DFT results

orthorhombic germanium monoselenide, ruthenium atom occupying a germanium lattice site
functional: r2SCAN+rVV10 with HSE06 band edges
remark: a charge may not be stable
ZPL (h⁺ capture at q = -1): 0.89 eV
relaxation energy for hole capture in charge state -1: 0.40 eV
average phonon energy for hole capture in charge state -1: 13 meV
S (Huang–Rhys, lower bound) for h⁺ capture at q = -1: 30.8
classical hole capture barrier (q = -1): 0.15 eV
FWHM at 300 K of the luminescence from hole capture by a centre of charge -1: 0.34 eV